Computed values

| Compound | Symmetry | Theory | Largest local spin magnetic moment μ_spin [μ_B] | experiment |
|---|---|---|---|---|
| rhombohedral bismuth ferrite | R3c | AM05 | 3.490 | ordered moment = 3.75 μB (R3c, for Fe) |